According to DFT-r2SCAN, C incorporated on the Ti sublattice in rutile (TiO2) has a Bader charge of the C atom in charge state +4 of 2.35 e and a Bader charge of the C atom in charge state 0 of 2.36 e. According to r²SCAN+rVV10, C on Te's site in rhombohedral Bi2Te3 in R-3m (on the 6c site with 3 Bi + 2 Te neighbours at a mean 3.36 Å) (remark: this charge state isn't settled) has a Bader charge of the C atom in charge state +3 of -1.10 e, a Bader charge of the C atom in charge state -1 of -1.02 e and a Bader charge of the C atom in charge state -2 of -1.21 e. At the DFT-r2SCAN level, C incorporated on the Ga sublattice in ordered Ga0.125Al0.875N in Cm, No. 8 (chemically ordered alloy) shows a Bader charge of the C atom in charge state +1 of 1.03 e, a Bader charge of the C atom in charge state 0 of 0.80 e and a Bader charge of the C atom in charge state -1 of 0.20 e. At the r²SCAN+rVV10 level, C on P's site in In4AsP3 in P-43m (an ordered alloy) shows a Bader charge of the C atom in charge state -1 of -1.37 e.